Computed values

melt-quenched amorphous InGaZnO<sub>4</sub> (quench rate 270 K/ps), O atom (neighbours Ga at 1.98 Å (which has 6 O), Ga at 1.99 Å (4 O), In at 2.26 Å (5 O), In at 2.47 Å (5 O); 2.49 Å from the defect) at an O vacancy holding one H (charge -1; as H on metal; the missing O was bonded to 1 In, 1 Ga and 2 Zn; nearest metals Ga at 1.9 Å, In at 2.2 Å, Zn at 2.2 Å, Zn at 2.7 Å and Zn at 3.6 Å) by LAK ΔSCF on r²SCAN geometries (remark: not checked against measurements; a learned potential made the glass; it may ionize in a larger cell; metals trap two of the electrons, and in HSE06 such forms are almost never as stable as charge +1; without the cell's charged background, about 0.2 eV higher per unit of positive charge) → O 1s BE shift vs. mean O BE of the defect-free film -0.40 eV
SiO<sub>2</sub>(101) (α-cristobalite, single SiOH: 4.9 nm⁻²), O atom (in a molecule with no bond to the surface; bonded to H and C; donating an H bond to O) of intact adsorbed CF3COOH, coverage 0.61 per nm² by r²SCAN ΔSCF on r²SCAN+rVV10 geometries (remark: not checked against measurements) → ΔBE(O 1s) vs. O bonded to H and C in CF<sub>3</sub>COOH(g) -1.21 eV, initial-state part of the O 1s shift (relative to O bonded to H and C in gaseous CF3COOH) -0.07 eV, final-state (screening) part of the O 1s shift (relative to O bonded to H and C in gaseous CF3COOH) -1.14 eV